When the germanium-vacancy pair (Ge(Al)–V(N)) in aluminium nitride (charge +1, spin 1/2, about Cs symmetry, nucleus: N with 4 Al at 1.86 to 1.90 Å, 4.77 Å from the atom with the most spin, mean of 2 alike) is calculated with DD-PBE0 on HSE06 geometries, the ¹⁴N Fermi contact hyperfine constant is 13.7 MHz, the ¹⁴N anisotropic hyperfine constant b (A∥ = a + 2b) is 2.11 MHz, the ¹⁴N nuclear quadrupole coupling constant is 0.14 MHz and the ∫(ρ↑ − ρ↓) dV over the atom's Voronoi cell is 0.045 electrons. We ran r²SCAN + defect scattering theory on the carbon-vacancy pair (Cᵢ–V(Al)) in cubic Zr₃Al [Pm3̄m] (remark: not checked against measurements; probably only metastable against splitting into two defects) and found that its specific residual resistivity (dilute limit) is 21.5 μΩ cm per at.%. When the reaction Si-Si + HCl → Si-Cl + H-Si of one molecule with one Si-Si bond in hydrogenated amorphous silicon, with 10% H (modelled as H12Si108) (at one 2.29 Å bond picked for a low transition state, with the attacked Si bonded to 4 Si, and the leaving Si to 4 Si at angles of 62°, 111° and 138° to the bond) is calculated with r²SCAN on r²SCAN+rVV10 geometries (remark: barely checked against measurements; a learned potential made the glass; some cells of the glass have a lower form; probably about 0.2 eV too low, to judge by coupled cluster on molecules; the attacked bond doesn't fully break), the barrier height ΔE‡ relative to the infinitely separated molecule and glass is 0.22 eV. We ran HISS + transition-state theory with a kT/h prefactor on an O vacancy near the interface of amorphous Al2O3 on monolayer MoS2 (1.5 Å into the amorphous Al2O3 from interface 1, total charge +2, reaction: H in the O vacancy + H on a nearby anion → the vacancy + H2) (remark: one path at one site in one model; may include a change elsewhere in the stack; not checked against measurements) and found that its log₁₀ of the forward reaction rate (s⁻¹) including zero-point energy at 125 °C is -6.1 and its log₁₀ of the forward reaction rate (s⁻¹) including zero-point energy at 400 °C is 1.9.